compound & symmetry & system & functional & remark & result \\
\hline
clean W(100) & - & one impact of a neutral 15 eV He atom, normal incidence, impact parameters 1.27 Å to top-layer W and 1.01 Å to W at depth 1.5 Å, slab at 0 K, depth measured from the topmost host atom, positive inward & r²SCAN molecular dynamics & one trajectory, not a mean & distance from the impinging particle to its closest neighbor after 17.3 fs of simulation time 1.16 Å; distance from the impinging particle to its closest neighbor after 23.8 fs of simulation time 2.18 Å; distance from the impinging particle to its closest neighbor after 29.1 fs of simulation time 2.55 Å; distance from the impinging particle to its closest neighbor after 31.6 fs of simulation time 2.94 Å; distance from the impinging particle to its closest neighbor after 36.7 fs of simulation time 3.93 Å \\
monoclinic HfO2 & P2_1/c & oxygen divacancy (V(O)–V(O)), defect charge +1, S = 1/2, O positions (4 × Hf, d_avg = 2.20 Å) and (3 × Hf, d_avg = 2.08 Å), ~C1 point symmetry & r²SCAN on HSE06 geometries & - & net unpaired spin on all hafnium atoms combined 0.71 electrons; net unpaired spin on all oxygen atoms combined 0.29 electrons \\
(110) surface of silicon with every outermost atom terminated by a single hydrogen atom & - & etch step (*Si)(*SiH)2SiH + H2O(g) + H2O(g) → (*Si)(*SiH)SiH(OH) + *SiH2 + H2O(g) (H2O breaking the Si-Si chain bond, with a second H2O as the proton's relay), cell area 1.25 nm² & r²SCAN+rVV10 & - & lower limit of the transition-state imaginary vibrational frequency 489 1/cm \\
low-density amorphous InGaZnO4 (5.24 g/cm³) & - & In atom (bonded to 5 O; 3.84 Å from the defect) at interstitial H (charge +1; as a hydroxyl; nearest metals Zn at 2.7 Å, Zn at 2.7 Å, Zn at 2.7 Å, Zn at 3.5 Å and In at 3.8 Å) & HSE06 on r²SCAN geometries & such values missed their lab check, which had only other elements; a learned potential made the glass & ¹¹⁵In quadrupole coupling C_Q (eQV_zz/h) 233 MHz \\